Computed values

HSE06 gives the Ta4Mo (0001) surface (R-3m, rhombohedral) (4.7 Å thick film) a work function of 3.53 eV.
N12 gives the Ir8Ni (100) surface (I4/mmm, tetragonal) (8.1 Å thick film) a work function of 4.59 eV.
HSE06 predicts that a neutral vacant Pt site (next to 6 In, 4 Pd and 2 Pt) in PtPdIn (C2/m, monoclinic) (calculated in a cell of 36 atoms) has a density of electronic states g(E) within roughly 0.4 eV on either side of the Fermi level of 0.274 states/eV per atom.
r²SCAN+SOC predicts that La2Ir2Pt2P3 (I-4m2, tetragonal) has a density of electronic states g(E) within roughly 0.4 eV on either side of the Fermi level of 0.363 states/eV per atom.
HSE06 gives the (100) surface of Ga2AsSb (P21) (11.4 Å film) a work function of 4.52 eV.
rev-vdW-DF2 predicts that the V3Mo (110) surface (Cmcm, orthorhombic) (9.8 Å thick film) has a density of electronic states g(E) within roughly 0.2 eV on either side of the Fermi level of 1.362 states/eV per atom.
PBEsol predicts that a neutral Ge vacancy (site 6 of 6) in Ge6SSe3Te2 (P3m1) (36-atom cell, from the pure elements) has an energy of formation of 0.59 eV.
WC gives the CsLiTeCl6 (11-20) surface (P312, trigonal) (9.9 Å thick film) a CBM depth below vacuum of 4.92 eV.